{"compound": "Rb2CrU2Se6", "space_group": "C2/m", "method": "r2SCAN+rVV10", "site moments (Cr) [μB]": 3.15, "site moments (U) [μB]": 2.30}